| crystal | case | functional | mean iron–amine nitrogen bond length [angstrom] | mean Fe–O(hydroxido) bond length [angstrom] | mean iron–oxygen distance for inner-sphere water ligands [angstrom] | no. of H-bonds donated to outer H₂O | hydrogen-bond number N_HB (donor: outer waters, acceptor: solute) |
|---|---|---|---|---|---|---|---|
| aqueous [Fe(C2H8N2)(OH)(H2O)3]⁺ | octahedral, quintet, ligand bound by 2 amine N; ligand, in any protonation state: ethylenediamine | B3LYP-D4/C-PCM with 12 explicit outer waters | 2.214 | 2.027 | 2.259 | 8 | 5 |